beta-SiBr4 by r²SCAN+rVV10 -> electron effective mass for density of states calculations 0.85 m0, Nc at 300 K 2e+19 per cm³, energy offset of the second conduction band from the first 0.11 eV, hole effective mass mh* 4.7 m0, m*_DOS,h 5.1 m0, effective density of states for holes at T = 300 K 2.9e+20 per cm³
AuPd2Sr5 in I4/mcm by DFT (r2SCAN) -> Fermi-level density of states 0.68 per eV per atom
NbZr4C4 in I4/m by DFT (r2SCAN) -> ⟨V_Bader⟩(Zr) 12.9 Å³, ⟨V_Bader⟩(Nb) 18.1 Å³, ⟨V_Bader⟩(C) 14.3 Å³
Al4GaAg8 in Amm2 by DFT (r2SCAN) -> E_f -0.03 eV/atom
cubic double perovskite BiYBa2O6 by DFT (r2SCAN) -> energy separation between the two highest valence bands 0.00 eV
Co2Si in Pnma by DFT (r2SCAN) -> ⟨V_Bader⟩(Co) 10.6 Å³, ⟨V_Bader⟩(Si) 10.1 Å³
NpTlK2O5 in Immm by DFT (r2SCAN) -> minimum neptunium–oxygen bond distance d_min 1.95 angstrom, minimum potassium–oxygen bond distance d_min 2.65 angstrom, minimum thallium–oxygen bond distance d_min 3.13 angstrom
In3Tl2Br5 in C2/m by r²SCAN+rVV10 shifted to the HSE06 gap -> calculated absorption threshold measured from the band-gap energy 0.04 eV, direct absorption onset at α = 10 μm⁻¹ 2.93 eV, absorption coefficient at 589 nm from direct transitions 2.9 per μm, ideal solar cell efficiency for a 0.5 μm thick absorber with direct absorption only 22.5 %
Ni4La2GeP3 in P-4m2 by DFT (r2SCAN) -> mean imaginary dielectric constant ε₂ due to interband transitions at wavelengths of 800 to 2500 nm 25
CaBi4O9 in P2/c by DFT (r2SCAN) -> calculated direct band gap deformation potential ∂Eg,dir/∂ln V -0.52 eV, K 77.9 GPa
C20H12ClFO2S in P-1 by r²SCAN+rVV10 -> minimum carbon–hydrogen bond distance d_min 1.08 angstrom, minimum carbon–fluorine bond distance d_min 1.35 angstrom, minimum carbon–oxygen bond distance d_min 1.36 angstrom, nearest-neighbour C–C distance 1.38 angstrom, minimum oxygen–sulfur bond distance d_min 1.49 angstrom, minimum carbon–chlorine bond distance d_min 1.74 angstrom
SnGd2I2 in P-3m1 by hybrid DFT (HSE06) -> calculated energy band gap 0.22 eV
Ba2Cr5S10 in P-1 by DFT (r2SCAN) -> ⟨V_Bader⟩(Ba) 26.4 Å³, ⟨V_Bader⟩(Cr) 9.4 Å³, ⟨V_Bader⟩(S) 24.4 Å³
Al6Cu6Sr in Immm by DFT (r2SCAN) -> average Bader charge of Sr 1.20 e, average Bader charge of Cu -0.92 e, average Bader charge of Al 0.72 e
HgRb2CsF6 in P21/c by r²SCAN shifted to the HSE06 gap -> calculated absorption threshold measured from the band-gap energy 0.01 eV, direct absorption onset at α = 10 μm⁻¹ 2.22 eV, absorption coefficient at 589 nm from direct transitions 0.00 per μm, ideal solar cell efficiency for a 0.5 μm thick absorber with direct absorption only 13.6 %
Ca3Y3MnS8 in R-3m by DFT (r2SCAN) -> elastic constant C11 127 GPa, elastic constant C12 37.9 GPa, elastic constant C13 44.7 GPa, elastic constant C33 107 GPa, elastic constant C44 51.8 GPa, elastic constant C14 -15.0 GPa